Computed values

We ran PBEsol on the InGaAlSb₃(110) surface (Amm2) (thickness t = 8.2 Å) (remark: doubtful: the cells may differ in a second way, such as a distortion that only some of them made, so their differences needn't come from the stated change) and found that its work function φ is 4.36 eV.

When TiMoSeTe₃ (C2/m) is calculated with rVV10, the ΔEf is -0.43 eV atom⁻¹.

We ran HSE06 on the (11-20) surface of SrAl (R-3m) (11.2 Å film) and found that its density of states within about 0.2 eV of the Fermi energy is 0.671 states/eV per atom.

When In_Sn in NiAs-type SnCu (P6₃/mmc) (25% In doping) is calculated with WC, the density of states within about 0.4 eV of the Fermi energy is 0.315 states/eV per atom.

We ran HSE06 on Al substituting for Zn (site 5 of 8) in Zn8SeTe7 (P3m1) (1 in 24) and found that its calculated energy of the lowest unoccupied state relative to the highest occupied state is 0.000 eV.

When a (001) film of La₃RhSe₂ (thickness ≈ 9 Å, indices referred to the ordered cell, S substituted for the outermost Se) is calculated with BLYP, the work function φ is 2.01 eV.

When the Ga₆P₅Sb(010) surface (Cm) (thickness t = 5.9 Å) is calculated with mBEEF (remark: doubtful: it includes the strain energy of another functional's geometry), the surface formation energy is 0.89 J/m^2.

We ran r²SCAN on neutral V_Pd (site 2 of 3) in Pd₅CuGa₆ (C2/m) (supercell of 36 atoms) and found that its mean radial displacement of the defect's first coordination shell (positive outward) is -0.108 angstrom and its maximum atomic displacement in the host lattice is 0.144 angstrom.

We ran HSE06 on the RuRhPt₂Al₄(110) surface (P4mm) (thickness t = 6.5 Å) and found that its work function φ is 4.83 eV.

When neutral V_Ta (17-fold site) in Ta₃GeN (Cmcm) (pure-element reservoirs, 30-atom supercell) is calculated with PET-OMAD-S (machine-learned potential), the E_f is 1.61 eV.

When the (001) surface of TiTa5W6 (Immm) (20.3 Å film) is calculated with TM, the density of states within about 0.2 eV of the Fermi energy is 0.975 states/eV per atom.

We ran HISS on Mg₂Ga₂S₅ (P3̄m1) and found that its calculated band gap is 2.96 eV.

We ran r²SCAN on PbN₃Br (Pnma) and found that its a is 7.946 angstrom, its lattice constant b is 4.262 angstrom, its unit cell dimension c is 11.27 angstrom, its calculated density is 5.730 g/cc, its mean nearest-neighbour distance is 1.832 angstrom and its min. internuclear distance is 1.154 angstrom.

When the Rh₂NiGa₃(101) surface (P4/mmm) (thickness t = 11.3 Å) is calculated with HSE06, the work function φ is 3.93 eV.

We ran r²SCAN+D3(BJ) on neutral Se_Mo (next to 6 S) in WMo₃S₄Se₄ (P6̄m2) (pure-element reservoirs, 36-atom supercell) and found that its E_f is 5.96 eV.

When the (010) surface of CaIr2B2 (Fddd) (9.2 Å film) is calculated with PBEsol, the surface formation energy is 2.12 J/m^2.

We ran MS-PBEl on Ge_S (site 2 of 3) in zirconium trisulfide (P2₁/m) (sublattice concentration 1/24) (remark: doubtful: it includes the strain energy of another functional's geometry) and found that its substitutional energy is 2.34 eV.

When Ir₂Pd₂CoNi₃Si₄ (Fmm2) is calculated with PBEsol, the bulk modulus B0 is 238 GPa.

We ran PBEsol on Ba_K in potassium dichloroiodate (P6₃/mmc) (sublattice concentration 1/8) and found that its substitutional energy is -1.17 eV.

When the CsNaPH(112̄0) surface (P3m1) (thickness t = 5.1 Å) is calculated with PBEsol, the electron affinity χ is 1.48 eV.

We ran vdW-DF2 on a sheet of SbSe2 (P-3m1) (5 layers) and found that its calculated band gap is 0.00 eV.

We ran r²SCAN on Si substituting for Au in TiAu2 (I4/mmm) (1 in 18) and found that its substitutional energy is 1.24 eV.

When YCu₆Ge₂ (P4/mmm) is calculated with HSE06, the density of states within about 0.4 eV of the Fermi energy is 0.263 states/eV per atom.

We ran PBEsol on LaPdGa4 (Cmcm) and found that its calculated band gap is 0.00 eV.

We ran r²SCAN on neutral Ag_Au (next to 4 Ag and 8 Au) in Au₂Ag (I4₁/amd) (supercell of 24 atoms) (remark: doubtful) and found that its density of states within about 0.4 eV of the Fermi energy is 0.287 states/eV per atom.

We ran r²SCAN on a (110) film of Pt3Cu (about 10 Å thick ({100} on the underlying cubic axes)) and found that its density of states within about 0.2 eV of the Fermi energy is 1.270 states/eV per atom.

When Ti substituting for Fe in Fe2B (I4/mcm) (1 in 16) is calculated with PBEsol, the a is 5.007 angstrom, the unit cell dimension c is 4.191 angstrom, the average nearest-neighbor distance at the 15-coordinate dopant site is 2.500 angstrom and the relative variation of the volume per atom is 1.813 %.

We ran PBEsol+DMFT on CoRuP2 (P21/m) and found that its calculated band gap is 0.00 eV.

When neutral V_Fe in FeCoHfSi₂ (I4̄m2) (supercell of 25 atoms) is calculated with r²SCAN+rVV10, the density of states within about 0.4 eV of the Fermi energy is 0.490 states/eV per atom.

We ran r²SCAN on Sc2Zr2Ag (I4/mmm) and found that its density of states within about 0.4 eV of the Fermi energy is 1.180 states/eV per atom.

We ran r²SCAN on Re_Ge in Hf₃Ge₂ (P4/mbm) (sublattice concentration 1/12) and found that its density of states within about 0.4 eV of the Fermi energy is 0.595 states/eV per atom.

When a neutral Rb-on-K antisite in Rb<sub>3</sub>KAu<sub>2</sub>Sb<sub>2</sub> (#6) (supercell of 32 atoms) is calculated with DD-r²SCANH, the calculated largest eigenvalue gap in the neighborhood of the Fermi level is 2.018 eV and the calculated energy of the lowest unoccupied state relative to the highest occupied state is 2.018 eV.